Computed values

LiIn$_{2}$ [P-3m1] / DFT-PBEsol / lowest optical phonon at the zone centre (negative if imaginary) 39.34 cm⁻¹